- Ag4Ge2S4TeSe (Cm), -1% biaxial strain in the (001) plane: PBEsol electron effective mass 0.07 m_0
- Ga2S2Te (I41md), +0.5% uniaxial strain along [100]: TASK harmonic average of the effective mass of holes over crystal directions 1.948 m_0
- Ag3HfF7 (R3m): LDA electron effective mass 0.58 m_0
- CuAgC4N6 (Amm2), +2% biaxial strain in the (001) plane: PBEsol (remark: doubtful) harmonic average of the effective mass of holes over crystal directions 3.185 m_0
- Cd2SnS3 (C2/m), C2/m order: PBEsol bulk modulus 74 GPa
- Ba2Cu2PBiO (Cm): SG4 DOS near E_F (about ±0.2 eV) 0.629 states/eV per atom
- Cs3K2AuBi2 (R-3m): HSE06 calculated E_gap 0.98 eV
- BaLuAgS3 (Cmcm), -0.5% biaxial strain in the (001) plane: PBEsol average volume per atom 22.6 Å³/atom
- Mn2Fe4CoNi5 (Pmm2), +1% uniaxial strain along [010], other dimensions held: HSE06 calculated E_gap 0.00 eV
- pyrochlore Bi2Sn2O7, -2% uniaxial strain along [110]: PBEsol average volume per atom 13.5 Å³/atom
- SrB2O4 (Cccm), on the lattice of CaB2O4: r2SCAN-L harmonic average of the effective mass of holes over crystal directions 1.449 m_0, median photon energy of the optical transitions 14.13 eV
- Ca2TiSnPN3 (Pm), +2.4% biaxial strain in the (001) plane: PET-OMAD-S (machine-learned potential) average volume per atom 15.0 Å³/atom
- Ni7Si (Fm-3m): PBEsol DOS near E_F (about ±0.2 eV) 1.286 states/eV per atom, spin polarisation of the electronic states near the Fermi level -61.21 %, maximum local spin moment 0.563 μ_B
- Ga4S2Se3Te (Pm): rev-vdW-DF2 DOS near E_F (about ±0.2 eV) 0.128 states/eV per atom
- C14H4S12 (P-1): evGW0@PBEsol calculated E_gap 2.69 eV
- Ti2W2CoPt3Si8 (C2/m), at 16 GPa: SevenNet-0 (machine-learned potential) average volume per atom 12.9 Å³/atom